DFT results

[ωB97M-V//ωB97X-D3(BJ)] gas-phase ion-pair dissociation e⁻ + B2(OH)4 → HOB(OH)B(O)OH⁺ (rearranged) + H⁻ + e⁻, parent molecule: tetrahydroxydiboron (remark: not checked against measurements): reaction threshold energy from thermochemistry at 0 K = 8.62 eV
[r²SCAN-D4//ωB97X-D3(BJ)] process SiClBr2I(g) + e⁻ → SiClBr2(g) + I⁺(g) + 2e⁻ (remark: not checked against measurements): reaction threshold energy from thermochemistry at 0 K = 13.25 eV
[CCSD(T)//ωB97X-D3(BJ)] reaction PtCl(CO)2(g) + e⁻ → Pt(CO)2⁻(g) + Cl(g) (remark: not checked against measurements): reaction threshold energy from thermochemistry at 0 K = 1.10 eV
[PBE0-D3(BJ)//ωB97X-D3(BJ)] gas-phase dissociative electron attachment e⁻ + Al(allyl)2 → Al(allyl) + allyl⁻ (remark: not checked against measurements): reaction threshold energy from thermochemistry at 0 K = 0.85 eV
[CCSD(T)//ωB97X-D3(BJ)] NCO⁻ + Zn DEA channel of gaseous Zn(NCO) (remark: not checked against measurements): reaction threshold energy from thermochemistry at 0 K = -1.56 eV
[B2GP-PLYP-D3(BJ)//ωB97X-D3(BJ)] gas-phase dissociative electron attachment e⁻ + BHMeCl → BHMe + Cl⁻ (remark: not checked against measurements): reaction threshold energy from thermochemistry at 0 K = 1.77 eV
[PBE0-D3(BJ)//ωB97X-D3(BJ)] process CF3OCH3(g) + e⁻ → CF3OCH2(g) + H⁺(g) + 2e⁻, parent molecule: methyl trifluoromethyl ether: reaction threshold energy from thermochemistry at 0 K = 17.75 eV
[B2GP-PLYP-D3(BJ)//ωB97X-D3(BJ)] reaction TiF3(NH3)(g) + e⁻ → TiF3⁻(g) + NH3⁺(g) + e⁻ (remark: not checked against measurements): reaction threshold energy from thermochemistry at 0 K = 10.17 eV
[r²SCAN-D4//ωB97X-D3(BJ)] gas-phase dissociative ionization e⁻ + GaMe2(CF3) → GaMe2 + CF3⁺ + 2 e⁻ (remark: not checked against measurements): reaction threshold energy from thermochemistry at 0 K = 12.17 eV
[CCSD(T)//ωB97X-D3(BJ)] gas-phase ion-pair formation e⁻ + AlH2(NHMe) → AlH(NHMe)⁺ + H⁻ + e⁻ (remark: not checked against measurements): reaction threshold energy from thermochemistry at 0 K = 9.68 eV
[ωB97M-V//ωB97X-D3(BJ)] the gas-phase dissociative ionization e⁻ + IrOBr2 → IrBr2⁺ + O + 2 e⁻ (remark: not checked against measurements; a ground state's spin is unsure): reaction threshold energy from thermochemistry at 0 K = 13.80 eV
[r²SCAN-D4//ωB97X-D3(BJ)] gas-phase dissociative ionization e⁻ + Zr(NEt2)4 → Zr(NEt2)3 + NEt2⁺ (rearranged) + 2 e⁻ (remark: not checked against measurements): reaction threshold energy from thermochemistry at 0 K = 8.72 eV
[ωB97M-V//ωB97X-D3(BJ)] O-atom loss on electron ionization of gaseous TiOI (products: TiI⁺ + O + 2 e⁻) (remark: not checked against measurements): reaction threshold energy from thermochemistry at 0 K = 13.78 eV
[ωB97M-V//ωB97X-D3(BJ)] gas-phase dissociative ionization e⁻ + Ru(EtCp)(CO)2 → Ru(EtCp)(CO)⁺ + CO + 2 e⁻ (remark: not checked against measurements; far from the other functionals): reaction threshold energy from thermochemistry at 0 K = 8.32 eV
[ωB97M-V//ωB97X-D3(BJ)] ionizing electron–Ga(GeH3)Cl2 collision producing GaCl2 + GeH3⁺ + 2e in the gas phase (remark: not checked against measurements): reaction threshold energy from thermochemistry at 0 K = 10.69 eV
[r²SCAN-D4//ωB97X-D3(BJ)] electron-impact dissociative attachment of WO2F2 gas forming WO2F and F⁻ (remark: not checked against measurements): reaction threshold energy from thermochemistry at 0 K = 2.90 eV
[r²SCAN-D4//ωB97X-D3(BJ)] the gas-phase dissociative ionization e⁻ + i-C3F7OCH3 → CF3CF(O)CF3⁺ (rearranged) + CH3 + 2 e⁻, parent molecule: heptafluoroisopropyl methyl ether: reaction threshold energy from thermochemistry at 0 K = 11.31 eV
[PBE0-D3(BJ)//ωB97X-D3(BJ)] I-atom loss on electron ionization of gaseous SiI2 (products: SiI⁺ + I + 2 e⁻) (remark: not checked against measurements): reaction threshold energy from thermochemistry at 0 K = 10.21 eV
[B2GP-PLYP-D3(BJ)//ωB97X-D3(BJ)] gas-phase dissociative ionization e⁻ + GeMe3(OMe) → GeMe3 + OCH3⁺ (rearranged) + 2 e⁻ (remark: not checked against measurements): reaction threshold energy from thermochemistry at 0 K = 11.23 eV
[r²SCAN-D4//ωB97X-D3(BJ)] reaction MnBr(CO)2(g) + e⁻ → MnBr(CO)⁻(g) + CO⁺(g) + e⁻ (remark: not checked against measurements): reaction threshold energy from thermochemistry at 0 K = 13.18 eV
[ωB97M-V//ωB97X-D3(BJ)] Cl-atom loss on electron ionization of gaseous TiCl3(NH2) (products: TiCl2(NH2)⁺ + Cl + 2 e⁻) (remark: not checked against measurements): reaction threshold energy from thermochemistry at 0 K = 12.06 eV
[B2GP-PLYP-D3(BJ)//ωB97X-D3(BJ)] the gas-phase dissociative ionization e⁻ + FNO → NF⁺ + O + 2 e⁻ (remark: not checked against measurements): reaction threshold energy from thermochemistry at 0 K = 17.91 eV
[r²SCAN-D4//ωB97X-D3(BJ)] gas-phase dissociative ionization e⁻ + SiEt(OMe)2 → Si(OMe)2 + C2H5⁺ + 2 e⁻ (remark: not checked against measurements): reaction threshold energy from thermochemistry at 0 K = 9.87 eV
[ωB97M-V//ωB97X-D3(BJ)] the gas-phase dissociative ionization e⁻ + GeMe2F2 → GeMe2F⁺ + F + 2 e⁻ (remark: not checked against measurements): reaction threshold energy from thermochemistry at 0 K = 12.69 eV
[PBE0-D3(BJ)//ωB97X-D3(BJ)] gas-phase dissociative ionization e⁻ + AlMe(iPr) → Al(iPr) + CH3⁺ + 2 e⁻ (remark: not checked against measurements): reaction threshold energy from thermochemistry at 0 K = 11.99 eV
[ωB97M-V//ωB97X-D3(BJ)] dipolar dissociation (DD) channel e⁻ + Ti(O)H → O⁻ + [TiH]⁺ + e⁻ (gas phase) (remark: not checked against measurements; unsure, as CCSD(T) disagrees): reaction threshold energy from thermochemistry at 0 K = 11.93 eV
[r²SCAN-D4//ωB97X-D3(BJ)] ionizing electron–SnF4(PH3) collision producing SnF4 + PH3⁺ + 2e in the gas phase (remark: not checked against measurements): reaction threshold energy from thermochemistry at 0 K = 10.31 eV
[B2GP-PLYP-D3(BJ)//ωB97X-D3(BJ)] gas-phase dissociative ionization e⁻ + TiCl3(NMe2) → TiCl2(NMe2)⁺ + Cl + 2 e⁻ (remark: not checked against measurements): reaction threshold energy from thermochemistry at 0 K = 11.66 eV
[r²SCAN-D4//ωB97X-D3(BJ)] gas-phase ion-pair formation e⁻ + SiI(NMe2) → SiI⁺ + NMe2⁻ + e⁻ (remark: not checked against measurements): reaction threshold energy from thermochemistry at 0 K = 10.61 eV
[B2GP-PLYP-D3(BJ)//ωB97X-D3(BJ)] gas-phase dissociative electron attachment e⁻ + CuCp(SMe2) → Cu(SMe2)⁻ (as loosely held pieces) + Cp (remark: not checked against measurements; a ground state's spin is unsure): reaction threshold energy from thermochemistry at 0 K = 2.78 eV
[r²SCAN-D4//ωB97X-D3(BJ)] gas-phase dissociative electron attachment e⁻ + Sn(hmds)2 → Sn(hmds) + hmds⁻, hmds: bis(trimethylsilyl)amido (remark: not checked against measurements): reaction threshold energy from thermochemistry at 0 K = 0.69 eV
[CCSD(T)//ωB97X-D3(BJ)] gas-phase ion-pair formation e⁻ + CH2=CF → CF⁺ + CH2⁻ + e⁻, parent molecule: 1-fluorovinyl radical (remark: not checked against measurements): reaction threshold energy from thermochemistry at 0 K = 13.72 eV